First-principles data

Compound  Case  Method  Remark  Result
clean (100) surface of TiN  reaction GaMe3 → GaMe2* + Me* (GaMe3 = trimethylgallium) at a full inhibitor layer of butanethiol (bound by BuSH → C4H9S* + ½ H2; 5.6 per nm²), less one molecule per cell,, cell footprint 1.78 nm²  rev-vdW-DF2//r²SCAN+rVV10  not checked against measurements; the inhibitors move aside, over an unknown barrier; the reference layer relaxed to a lower form  E(adsorbed products) − E(separated reactants) 0.91 eV
monoclinic ZrO2(-111), hydroxylated (4.5 bridging OH per nm²)  reaction Ru(cymene)(chd) → Ru(cymene)* + chd (Ru(cymene)(chd) = (1,3-cyclohexadiene)(p-cymene)ruthenium), cell footprint 1.33 nm²  HSE06-D3(BJ)//r²SCAN+rVV10  not checked against measurements; other bonds change too  E(adsorbed products) − E(separated reactants) -0.06 eV; reaction energy from the separated reactants to the separated products 0.70 eV; product desorption energy 0.77 eV